compound; symmetry; case; theory; cubic forces at classical thermal displacements percent of harmonic; four phonon percent of heat carrying phonons scattering; tunnelling percent of conductivity
SmBi2O4Br; P4/mmm, tetragonal; at 600 K; r2SCAN; 22; 19; 10